Computed values

Calculations on the reaction Ru(Me-amd)(CO)2* → Ru(Me-amd)(CO)* + CO* on Ru(10-11) (Me-amd: N,N'-dimethylacetamidinate) with harmonic transition-state theory on r2SCAN+rVV10//rev-vdW-DF2 (remark: the same calculation in rev-vdW-DF2 missed its lab check on barriers) yield a lg(k_fwd/s⁻¹) at 200 °C of 9.3, a lg(k_fwd/s⁻¹) at 300 °C of 10.0 and a lg(k_fwd/s⁻¹) at 400 °C of 10.5.

Calculations on the reaction SiI3* → SiI2* + I* on Mo(110) with harmonic transition-state theory on RPBE//rev-vdW-DF2 (remark: a reactant or product has no intact minimum; further bonds break past the saddle) yield a lg(k_fwd/s⁻¹) at 200 °C of 12.1, a lg(k_fwd/s⁻¹) at 300 °C of 12.2 and a lg(k_fwd/s⁻¹) at 400 °C of 12.2.